Calculated properties

## In2OSc4 (No. 139), (001) slab, slab thickness = 15.1 Å
DFT (PBEsol) results
surface energy γ: 0.79 J m-2

## Cs2SnBrI3 (Immm), (100) surface, 5.8 Å film
r2SCAN+D3(BJ) results
remark: doubtful: the k-mesh, or the interpolation on it, may be too coarse
surface energy γ: 0.13 J m-2

## NaRbS2Zn (No. 15), (001) slab, slab thickness = 10.6 Å
PET-MAD-S 1.6+D3(BJ) (machine-learned potential) results
surface energy γ: 0.45 J m-2

## AgAlHg2Se4 (No. 121), (100) slab, slab thickness = 15.0 Å
HSE06 hybrid DFT results
surface energy γ: 0.28 J m-2